First-principles data

| crystal | system | method | remark | vertical emission energy for radiative electron capture at charge state +1 [eV] | vertical absorption energy for exciting a valence band electron to the defect at charge +1 [eV] |
|---|---|---|---|---|---|
| Si | Va_Si, spin state with total moment 1 μB for defect charge +1 and 0 μB for defect charge 0 | HSE06 | the spin is unsure; a lower electronic state was found; may be wrong, to judge by measurements; such energies were too low in their lab check | 0.40 | 0.74 |